DFT results

Q: What does transition-state theory on HSE06-D3(BJ)//r2SCAN+rVV10 give for the reaction O-H* + MoO2Cl2 → O-MoO2Cl* + HCl at a full inhibitor layer of aniline (bound by aniline + OH* → C6H6N* + H2O; 2.7 per nm²), less one molecule per cell, on Mo native oxide, modeled as a-MoO3 with 4.1 OH/nm² (1.46 nm² surface unit cell, gas-phase pressure of 10 Pa) (remark: not checked against measurements; a structure isn't fully relaxed; one patch of a glass that a learned potential made; with estimated vibrations)?
A: The Ea for desorption of the gaseous product (Arrhenius, 400 °C) is 0.41 eV and the log10(k_des/s⁻¹) of the gaseous product at 400 °C is 12.9.

Task: estimate the DFT (r2SCAN) result for a Zn atom (bonded to 5 O; 2.40 Å from the defect) at interstitial H (charge -1; as a hydroxyl; nearest metals Zn at 2.4 Å, In at 2.6 Å, In at 2.6 Å, Zn at 2.8 Å and In at 3.2 Å) in amorphous InGaZnO4 (remark: such values missed their lab check; a learned potential made the glass; it may ionize in a larger cell; metals trap two of the electrons, and in HSE06 such forms are almost never as stable as charge +1; includes a lasting rearrangement of the glass).
Answer: C_Q(⁶⁷Zn) -14.4 MHz and asymmetry parameter of the nuclear quadrupole interaction 0.40

Q: What does optB88-vdW//rev-vdW-DF2 give for cyclo[C(CH2CH3)CH2CH2CH2CH] adsorbed on Ni(111) (remark: the same calculation in rev-vdW-DF2 missed its lab check)?
A: The energy of adsorption (negative = exothermic) is -1.07 eV and the reaction energy of formation from gaseous CH4 and gaseous H2 is 4.81 eV.

Q: What does LAK on r2SCAN geometries give for an O atom (bonded to 1 In, 1 Ga and 1 Zn; 3.56 Å from the defect) at an O vacancy holding one H (charge -1; as H on metal; the missing O was bonded to 2 In, 1 Ga and 1 Zn; nearest metals In at 2.0 Å, In at 2.2 Å, Ga at 2.2 Å, Zn at 2.3 Å and Ga at 3.5 Å) in a-In–Ga–Zn–O with cation ratio In:Ga:Zn = 1:3:2 (remark: such values missed their lab check; a learned potential made the glass; metals trap two of the electrons, and in HSE06 such forms are almost never as stable as charge +1)?
A: The oxygen-17 quadrupolar coupling C_Q is 4.84 MHz.

Q: What does harmonic transition-state theory on optB88-vdW//rev-vdW-DF2 give for the elementary step *Al(acac)Cl → *Al(acac) + *Cl on the Al/Ir termination of IrAl(110) (acac: acetylacetonate) (remark: the same calculation in rev-vdW-DF2 missed its lab check on barriers)?
A: The log₁₀ of the forward rate constant kf (s⁻¹) at 200 °C is 6.0, the log₁₀ of the forward rate constant kf (s⁻¹) at 300 °C is 7.6, the log₁₀ of the forward rate constant kf (s⁻¹) at 400 °C is 8.8 and the common logarithm of the rate constant of the back reaction in s⁻¹ per site, at 300 °C and unit coverages is 9.4.

Q: What does transition-state theory on rev-vdW-DF2//r2SCAN+rVV10 give for H2 adsorbed on a full inhibitor layer of hexanethiol (bound by HexSH → C6H13* + S* + ½ H2; 2.6 per nm²) on clean (110) surface of molybdenum (1.54 nm² of surface per supercell) (remark: r2SCAN+rVV10 missed its lab check on layers' densities and losses)?
A: The Ea(molecular desorption, 250 °C) in the Arrhenius rate law is 0.00 eV, the base-10 logarithm of the rate constant for desorption of the intact molecule in s⁻¹ at 150 °C is 12.3, the base-10 logarithm of the rate constant for desorption of the intact molecule in s⁻¹ at 250 °C is 12.3, the base-10 logarithm of the rate constant for desorption of the intact molecule in s⁻¹ at 350 °C is 12.3 and the base-10 logarithm of the rate constant for desorption of the intact molecule in s⁻¹ at 450 °C is 12.3.

Task: estimate the a collision-limit estimate on CCSD(T)//PBE0-D3(BJ) result for the gas-phase reaction Cu(nacnac)(SMe2) → Cu(nacnac) + Me2S (nacnac: N,N'-dimethyl-2,4-pentanediiminato) (remark: not checked against measurements).
Answer: maximum possible log10 k∞ at 200 °C, k∞ in s⁻¹ 8.0, maximum possible log10 k∞ at 300 °C, k∞ in s⁻¹ 9.8 and maximum possible log10 k∞ at 400 °C, k∞ in s⁻¹ 11.0

Q: What does ωB97M-V//ωB97X-D3(BJ) give for the gas-phase DEA reaction AsOI + e⁻ → AsI⁻ + O (remark: not checked against measurements)?
A: The 0 K thermochemical limit for the reaction is 3.38 eV.

Task: estimate the hybrid DFT (HSE06) result for a substitutional arsenic impurity at the zirconium site (As_{Zr}) in ordered Hf0.5Zr0.5O2 (Cmmm, no. 65) (remark: the host's gap may be too narrow; this method missed its lab check).
Answer: transition level ε(+1/-1) measured from the VBM 2.79 eV and transition level ε(+1/-1) measured down from the CBM 2.53 eV

Task: estimate the r2SCAN+rVV10 result for aniline adsorbed on amorphous Al2O3 with 7.2 OH per nm² (1.11 nm² cell) (remark: one patch of a glass that a learned potential made; the slab has a lower form).
Answer: Δμ per cell on adsorption (positive for positive end outward) 0.41 e Å, ZPE correction to E_ads 0.09 eV and entropy change upon adsorption within the harmonic approximation, T = 250 °C, p = 1 bar -189 J/(mol K)

Q: What does rev-vdW-DF2 give for adsorbed SiClF3 on Si/Ti-terminated Ti5Si3(0001) (remark: this method missed its lab check on binding energies; the program warned about an electronic state; some starts fell apart, so it may be short-lived)?
A: The ΔG_ads (harmonic approximation, 200 °C, 10 Pa) is -0.55 eV, the ΔG_ads (harmonic approximation, 300 °C, 10 Pa) is -0.29 eV and the ΔG_ads (harmonic approximation, 400 °C, 10 Pa) is -0.03 eV.

Q: What does DFT (r2SCAN) give for boron-doped zinc blende AlN, 25 at.% on the cation sublattice (relaxed lattice parameters and positions (zero stress), one Al36B12N48 SQS, no configurational averaging) (remark: not checked against measurements)?
A: The energy above the wurtzite phase is 65.3 meV per formula unit.